DFT results

Q: What does DFT-PBEsol give for a (100)-oriented surface of ordered Cd0.2Zn0.8O (I-4, No. 82) (film thickness 11.0 Å)?
A: The surface energy per unit area is 1.40 J m⁻².

Task: estimate the DFT-HSE06 result for a (110)-oriented surface of RhMnSb (F-43m, No. 216) (film thickness 8.5 Å) (remark: doubtful: it includes the strain energy of another functional's geometry).
Answer: surface energy per unit area 1.13 J m⁻²